DFT results

* amorphous 1:4:1 indium-gallium-zinc oxide, Ga atom (bonded to 5 O; 2.30 Å from the defect) at an O vacancy holding two H (charge +2; as one H on metal and a hydroxyl; the missing O was bonded to 2 Ga and 1 Zn; nearest metals Ga at 1.8 Å, Ga at 1.9 Å, Zn at 2.6 Å, Ga at 2.9 Å and Ga at 3.7 Å): HSE06 on r2SCAN geometries (remark: such values missed their lab check; a learned potential made the glass) quadrupole coupling C_Q of ⁷¹Ga 10.7 MHz
* CH2C(C)C(C)CH2* dissociation into CH2C(C)CC* and CH2* on the Al/Ru-terminated RuAl(110) surface: harmonic transition-state theory on rev-vdW-DF2 (remark: this method missed its lab check on barriers) log10 of the forward rate constant in s⁻¹ (200 °C) -0.4, log10 of the forward rate constant in s⁻¹ (300 °C) 2.0, log10 of the forward rate constant in s⁻¹ (400 °C) 3.8, log10 of the backward rate constant in s⁻¹ (300 °C, per site at unit coverages) 4.7
* clean Al(100) surface after uptake of 0.8 I atoms/nm², reaction 1/2 I2(g) → I(surface), surface area of 1.27 nm² per cell: r2SCAN+rVV10 (remark: this method missed its lab check) mean reaction energy (from zero up to this coverage) -1.43 eV
* Bi at the coincidence interface of Mo(110) with TiN(001), substituting on the most open Mo site, one solute atom per 0.84 nm², matched at 12:10 surface cells, rotated by 26.2°, TiN strained by -1.9% and -4.1%: r2SCAN (remark: not checked against measurements; an idealized interface, with no sites tried inside the TiN) segregation energy from a substitutional site in bulk Mo (negative if bound) -0.99 eV
* isolated Cs atom on defective free-standing ML 1T-HfS2 (one V_S, upper S sublayer): rev-vdW-DF2 on r2SCAN+rVV10 geometries (remark: the same calculation in r2SCAN+rVV10 missed its lab check; may not be converged) energy relative to the free atom (at the transition state for passing through) 3.11 eV, energy relative to an adatom on the pristine sheet (at the transition state for passing through) 5.95 eV
* the aqueous cleavage of the In-O bond of In(OH)2(H2O)-OGa(OH)2(H2O) (a cluster model of an oxide of In, Ga, Zn or Sn, such as IGZO or ITO) by HCl, 3 further explicit waters, etchant at 1 mol/L, its parts already together, a path on which the metal first binds the new group: LC-ωPBE-D3(BJ)/SMD//B3LYP-D4 (remark: this method missed its lab check; the change with temperature is unreliable; the metal has fewer neighbors than in many solids, so may react far more easily than its film; the metal may hold too few waters; ωB97M-V's barriers on metals are below measured ones; forms with a further bridge, which can be much lower, were left out) log10 of the Eyring rate per bond in s⁻¹ (80 °C, 1 mol/L of preassociated etchant) 7.7
* C in Fd-3m, Ge on C's site next to Mg on C's site, in its lowest form at each charge: HSE06 relaxation volume (charge -1, Fermi level at the valence band top) 18.9 Å³, relaxation volume (charge -1, Fermi level at the conduction band bottom) 18.1 Å³, slope of the formation energy with tensile biaxial strain in the (001) plane (charge -1, Fermi level at the valence band top, minimum over orientations) -1020 meV/%, slope of the formation energy with tensile biaxial strain in the (001) plane (charge -1, Fermi level at the valence band top, maximum over orientations) -895 meV/%, slope of the formation energy with tensile strain under uniaxial stress along [110] (charge -1, Fermi level at the valence band top, minimum over orientations) -569 meV/%, slope of the formation energy with tensile strain under uniaxial stress along [110] (charge -1, Fermi level at the valence band top, maximum over orientations) -317 meV/%
* amorphous gallium-zinc oxide (5:1 Ga:Zn), Ga atom (bonded to 4 O at 1.80 to 1.92 Å), quenched, defect-free, sample ID 6: HSE06 on r2SCAN geometries (remark: such values missed their lab check; a learned potential made the glass) quadrupole coupling C_Q of ⁷¹Ga -29.5 MHz